First-principles data

HSE06 gives a N3≡Si• dangling bond near the Si3N4/GaN(1-100) interface (depth in a-Si3N4 = 5.0 Å, relative to interface 2) (remark: one site in one model; this method missed its lab check) an isotropic Si-29 hyperfine coupling of the atom with the most spin (charge state 0) of -914.5 MHz.